DFT results

Q: What does DFT (r2SCAN) give for Cu3TaTe2Se2 in Cmm2 (remark: doubtful: it includes the strain energy of another functional's geometry)?
A: The mixing enthalpy with respect to P-43m Cu3TaTe4 and P-43m Cu3TaSe4 is 1.199 meV/atom.